At the r2SCAN+rVV10 level, the (0001) facet of CsYbS2 (space group R-3m) (half a plane of Cs termination above S) shows a mean tensile surface stress (τ_11 + τ_22)/2 of 0.3 N/m.
According to HSE06 hybrid DFT, a defect pair of a vacant arsenic site and silicon on the gallium site in zinc-blende GaAs (remark: Si_Ga–v_As can rearrange into a lower defect; shallow levels aren't counted) has a max. stable charge state of 2 e.
According to r2SCAN+rVV10, the (10-11) facet of K4CdCl6 (space group R-3c) (K termination above Cl, from the bulk band edges) has an IP of 6.68 eV.
At the r2SCAN+U level, CuNi2(PO4)2 (space group P21/c) shows a theoretical E_gap of 1.70 eV.
According to r2SCAN meta-GGA, the (0001) facet of C14 MgIr2 (half a plane of Ir termination above Mg) has a mean tensile surface stress (τ_11 + τ_22)/2 of 1.9 N/m.
According to r2SCAN+rVV10 with HSE06 band edges, cobalt on the magnesium site in ordered Mg0.25Cd0.25Zn0.5Te (space group I-42m) (growth conditions giving the lowest defect formation energy) (remark: further charges may be stable) has a formation energy (E_F = E_g/2) of 0.36 eV.
According to HSE06 hybrid DFT, a defect pair of lithium on the gallium site and carbon on the gallium site in hexagonal GaN (remark: the host may rearrange around C_Ga–Li_Ga(+2); shallow levels aren't counted) has a max. stable charge state of 2 e.
At the HSE06 hybrid DFT level, a random alloy of GaxP1−xN (x = 0.75) (space group P63mc) (remark: The cell didn't keep the structure that is given, since its atoms moved up to 1.6 Å from their sites, so its values are those of a distorted form) shows a theoretical E_gap of 1.49 eV.
According to r2SCAN meta-GGA, the (001) facet of monoclinic CoAs2 (As termination above As and Co) has a shift of the outer As atoms toward the vacuum, relative to the slab midplane of -0.29 Å.
According to r2SCAN+rVV10, the (101) facet of BaMgBiF (space group P4/nmm) (Ba termination above MgF, from the bulk band edges) has an IP of 2.90 eV.
According to HSE06 hybrid DFT, a defect pair of an interstitial oxygen atom and a vacant silicon site in zinc-blende Si0.5Ge0.5 (ordered mixed crystal) (remark: v_Si–O_i(0) can rearrange into a lower defect) has a spin magnetic moment in the 0 charge state of 0 Bohr magnetons.
According to HSE06 hybrid DFT, the (01-12) surface of Ag3MnSc3S8 (space group R-3m) (ending in S (out of AgMnScS4) over S, from the bulk band edges) has a CBM depth below vacuum of 5.43 eV.
According to RPA+ on HSE06's orbitals, silver diffusing interstitially in tetragonal SrTiO3 (q = +1) (remark: this method missed its lab check) has a ΔE_m for three-dimensional migration of 1.38 eV.
According to PBE0, a defect pair of a vacant tin site and a vacant oxygen site in rutile SnO2 (remark: v_O–v_Sn can rearrange into a lower defect) has a (−/2−) level relative to the valence band maximum of 2.32 eV.
At the r2SCAN meta-GGA level, a random alloy of Zn0.938Cr0.062O (space group P63mc) shows a cell volume per atom of 11.9 Å³ per atom.
At the r2SCAN with HSE06 band edges level, an interstitial hydrogen atom in Hf3O3N2 (space group Cmcm) (remark: further charges may be stable) shows a (+/−) level relative to the valence band maximum of 2.78 eV and a (+/−) level's depth below the conduction band minimum of 1.79 eV.